DFT results

According to PET-OMAD-S+D3(BJ) (machine-learned potential), monoclinic Bi4Sb4Se5STe6 [Pm, No. 6] has a Voigt–Reuss–Hill shear modulus of 21.68 GPa, a Young's modulus E in the Hill approximation of 56.43 GPa, a maximum zone-centre phonon frequency ω_max of the modelled cell of 215.3 cm^-1, an E_mix (ref. Bi2Sb2S3Te3 and Bi2Sb2Se3Te3, both R3m) of 2.877 meV/atom and a Poisson's ratio (Voigt–Reuss–Hill average) of 0.301.
According to DFT-LDA, hexagonal MoSiC2 [P63mc, No. 186] has a near-Fermi-level density of states (DOS, window half-width ≈ 0.4 eV) of 0.508 states/eV per atom.